First-principles data

* Eu₂BrClF₂ (space group P4mm, #99): DFT-r2SCAN (remark: the magnetic order is undecided) magnetic moment 2.3 Bohr magnetons per atom
* La₂NiCoO₆ (space group P2₁/c, #14): DFT-r2SCAN magnetic moment 0.1 Bohr magnetons per atom
* strontium zinc oxide (SrZnO₂) (space group Pnma, #62): r²SCANh magnetic moment 0.0 Bohr magnetons per atom
* Os₃As₂P₄ (space group P2/m, #10): DFT-r2SCAN magnetic moment 0.0 Bohr magnetons per atom
* BaNiO₂ (space group Cmcm, #63): DFT-r2SCAN magnetic moment 0.0 Bohr magnetons per atom
* HfZr2VAl3 (space group P-6m2): DFT-r2SCAN magnetic moment 0.2 Bohr magnetons per atom
* TiV2C3 (space group P-3m1): DFT-r2SCAN magnetic moment 0.0 Bohr magnetons per atom
* K₂ZnS₂ (space group Ibam, #72): HSEsol magnetic moment 0.0 Bohr magnetons per atom
* potassium pyrovanadate (K₄V₂O₇) (space group P1̄, #2): DFT-r2SCAN magnetic moment 0.0 Bohr magnetons per atom
* CoScTe (space group P63mc): DFT-r2SCAN magnetic moment 0.0 Bohr magnetons per atom
* EuB₂O₃F₂ (space group P2₁/c, #14): DFT-r2SCAN (remark: the magnetic order is undecided) magnetic moment 0.9 Bohr magnetons per atom
* zinc-blende quicklime: DFT-r2SCAN magnetic moment 0.0 Bohr magnetons per atom
* TiCuSi (space group P4/nmm, #129): DFT-PBE magnetic moment 0.0 Bohr magnetons per atom
* TiPt₂Be (space group P6₃/mmc, #194): DFT-r2SCAN magnetic moment 0.0 Bohr magnetons per atom
* LiCuMn₃Se₄ (space group Pccm, #49): DFT-r2SCAN magnetic moment 0.0 Bohr magnetons per atom
* CsMnWBr₆ (space group Pmma, #51): r²SCAN+U+rVV10 magnetic moment 0.0 Bohr magnetons per atom
* Cu2S (space group Cmcm): DFT-r2SCAN magnetic moment 0.0 Bohr magnetons per atom
* Li₆YScO₆ (space group R3, #146): DFT-r2SCAN magnetic moment 0.0 Bohr magnetons per atom
* SrAlO(BO₃) (space group P6̄, #174): DFT-r2SCAN magnetic moment 0.0 Bohr magnetons per atom
* Cs₄Fe₅O₁₀ (space group I4̄, #82): r²SCAN+U magnetic moment 0.0 Bohr magnetons per atom
* GeSiHF7 (space group R3m): rev-vdW-DF2 magnetic moment 0.0 Bohr magnetons per atom
* Ba₃LaAs₃ (space group R3c, #161): HSEsol magnetic moment 0.0 Bohr magnetons per atom
* ZrTiTe (space group P4/nmm): r²SCAN+D4 magnetic moment 0.0 Bohr magnetons per atom
* NaScSe₂ (space group P3̄m1, #164): DFT-r2SCAN magnetic moment 0.0 Bohr magnetons per atom